Simulation summary

* amorphous InGaZnO4 (cooled at 3 K/ps), nearest metal to an H on metal at an O vacancy holding two H (charge 0): HSE06 on r²SCAN geometries (remark: such values missed their lab check; a learned potential made the glass; some sites include a lasting rearrangement of the glass) mean absolute ⁷¹Ga quadrupolar coupling constant C_Q over 5 sites where that atom is Ga 21.4 MHz, smallest magnitude of the ⁷¹Ga quadrupole coupling constant C_Q over 5 sites where the metal is Ga 13.1 MHz, maximum absolute ⁷¹Ga quadrupolar coupling constant C_Q among 5 sites where that atom is Ga 33.7 MHz, 1σ scatter in the magnitude of C_Q(⁷¹Ga) over 5 sites occupied by Ga 8.4 MHz
* amorphous In-Ga-Zn oxide (In:Ga:Zn = 1:3:2), metal atom (of those within 4 Å) whose 1s level changes most at an O vacancy (charge +2): LAK on r²SCAN geometries (remark: such values missed their lab check; a learned potential made the glass; some sites include a lasting rearrangement of the glass) mean absolute ⁷¹Ga quadrupolar coupling constant C_Q over 7 sites where that atom is Ga 36.2 MHz, smallest magnitude of the ⁷¹Ga quadrupole coupling constant C_Q over 7 sites where the metal is Ga 18.7 MHz, maximum absolute ⁷¹Ga quadrupolar coupling constant C_Q among 7 sites where that atom is Ga 63.5 MHz, 1σ scatter in the magnitude of C_Q(⁷¹Ga) over 7 sites occupied by Ga 17.1 MHz